[r²SCAN] Ag (silver) (Fm-3m), self-supporting film (orientation (111), thickness 4.03 nm), 17 ML, T = 300 K, I ∥ [10-1] (remark: not checked against measurements): G_ball/W (ΔEF = -0.2 eV) = 45.5 G₀/nm, G_ball/W (ΔEF = -0.1 eV) = 45.9 G₀/nm, G_ball/W (ΔEF = +0.1 eV) = 46.7 G₀/nm, G_ball/W (ΔEF = +0.2 eV) = 47.1 G₀/nm
[r²SCAN] Ir (iridium) (Fm-3m), self-supporting film (orientation (111), thickness 1.78 nm), slab of 8 atomic layers, ordered O adlayer (7.8 atoms/nm²) on the top surface, 300 K, transport along [10-1] (remark: not checked against measurements): G_ball/W (ΔEF = -0.2 eV) = 33.2 G₀/nm, G_ball/W (ΔEF = -0.1 eV) = 32.0 G₀/nm, G_ball/W (ΔEF = +0.1 eV) = 31.8 G₀/nm, G_ball/W (ΔEF = +0.2 eV) = 31.0 G₀/nm
[PBEsol + non-self-consistent spin-orbit coupling on rescaled r²SCAN geometries] WC (tungsten carbide) (P-6m2), self-supporting film (orientation (0001), thickness 4.97 nm), 35 atomic layers, W-terminated on both sides, T = 300 K, transport along [1-100] (remark: not checked against measurements): G_ball/W (ΔEF = -0.2 eV) = 24.8 G₀/nm, G_ball/W (ΔEF = -0.1 eV) = 22.7 G₀/nm, G_ball/W (ΔEF = +0.1 eV) = 18.3 G₀/nm, G_ball/W (ΔEF = +0.2 eV) = 16.2 G₀/nm
[PBEsol on rescaled r²SCAN geometries] CoSi (cobalt monosilicide) (P2_13), self-supporting film (orientation (100), thickness 0.66 nm), 12-atomic-layer slab, both sides Co/Si-terminated and cleaved 0.87 Å above the next Co/Si plane, top side covered by an ordered O overlayer (5.2 atoms nm⁻²), at 300 K, current parallel to the less conductive in-plane <100> axis (remark: not checked against measurements): width-normalised Sharvin conductance GSh/W = 2.50 G₀/nm, G_ballistic/A = 0.295 ×10¹⁵ S/m², area-normalized ballistic conductance relative to bulk = 3.90, σ/σ_bulk in the constant relaxation time approximation with τ = τ_bulk = 2.64, ratio of majority-spin to total ballistic conductance = 60 %
[r²SCAN] NbAs (niobium arsenide) (I4_1md), self-supporting film (orientation (001), thickness 1.77 nm), 12 atomic planes, different top and bottom terminations (top: Nb), ordered array of 8.3 F adatoms per nm² on the upper surface, at 300 K, current flow in the poorer-conducting in-plane ⟨100⟩ direction (remark: not checked against measurements): G_ball/W (ΔEF = -0.2 eV) = 6.30 G₀/nm, G_ball/W (ΔEF = -0.1 eV) = 5.30 G₀/nm, G_ball/W (ΔEF = +0.1 eV) = 3.57 G₀/nm, G_ball/W (ΔEF = +0.2 eV) = 3.07 G₀/nm
[r²SCAN] TiN (titanium nitride) (Fm-3m), self-supporting film (orientation (111), thickness 3.06 nm), 25 atomic layers, Ti-terminated on both sides, T = 300 K, transport along [10-1] (remark: not checked against measurements; magnetic here, unlike the bulk, perhaps spuriously): G_ball/W (ΔEF = -0.2 eV) = 25.9 G₀/nm, G_ball/W (ΔEF = -0.1 eV) = 27.3 G₀/nm, G_ball/W (ΔEF = +0.1 eV) = 29.5 G₀/nm, G_ball/W (ΔEF = +0.2 eV) = 31.0 G₀/nm
[PBEsol + non-self-consistent spin-orbit coupling on rescaled r²SCAN geometries] NbP (niobium phosphide) (I4_1md), self-supporting film (orientation (100), thickness 0.67 nm), 4 ML, T = 300 K, I ∥ [001] (remark: not checked against measurements): G_ball/W (ΔEF = -0.2 eV) = 1.42 G₀/nm, G_ball/W (ΔEF = -0.1 eV) = 1.65 G₀/nm, G_ball/W (ΔEF = +0.1 eV) = 3.02 G₀/nm, G_ball/W (ΔEF = +0.2 eV) = 2.58 G₀/nm
[r²SCAN] NiAl (nickel monoaluminide) (Pm-3m), self-supporting film (orientation (111), thickness 1.07 nm), 13-atomic-layer slab, Al termination on both surfaces, ordered N overlayer adsorbed on the upper one at a coverage of 7.1 atoms/nm², 300 K, current ∥ [1-21] (remark: not checked against measurements): width-normalised Sharvin conductance GSh/W = 8.64 G₀/nm, G_ballistic/A = 0.623 ×10¹⁵ S/m², area-normalized ballistic conductance relative to bulk = 0.595, σ/σ_bulk in the constant relaxation time approximation with τ = τ_bulk = 0.378, fraction of the adsorbate-free film's ballistic conductance along the same lattice direction = 0.918